DFT results

With WC, we obtain for Ru3Ge [#225] (on the lattice of Co3Ge) a density of states within about 0.2 eV of the Fermi level of 1.340 states/eV per atom and a mean Fermi velocity of 2.416 10⁵ m/s.
Calculations on Tl2SCl4Br2 [#139] with LDA yield a volume of 24.4 Å³ per atom.